According to transition-state theory on optB88-vdW//r2SCAN+rVV10 (no better than guessing on published processes), the initial uptake of MoCl5 after the inhibitor (dimethylamino)trimethylsilane (100 Pa; a layer with a one-molecule gap in each cell wherever it stays) on bare Mo(110) versus α-cristobalite SiO2(101) with 4.9 Si-H per nm² (precursor partial pressure 10 Pa) (remark: r2SCAN+rVV10 missed its lab check on sticking probabilities; first steps on ideal surfaces, not a film's selectivity; the limits are for a further step that takes 1 s or no time; this approach missed its lab check on selectivity; uptake on Mo(110) may be too high) has a lower limit of log10 of the uptake rate on Mo(110) over that on H-terminated cristobalite (250 °C) of 8.5, a lower limit of log10 of the uptake rate on Mo(110) over that on H-terminated cristobalite (400 °C) of 7.6, a lower limit of log10 of the uptake rate on Mo(110) over that on H-terminated cristobalite (550 °C) of 7, a upper limit of log10 of the uptake rate on Mo(110) over that on H-terminated cristobalite (250 °C) of 13.1, a upper limit of log10 of the uptake rate on Mo(110) over that on H-terminated cristobalite (400 °C) of 11.3 and a upper limit of log10 of the uptake rate on Mo(110) over that on H-terminated cristobalite (550 °C) of 10.0.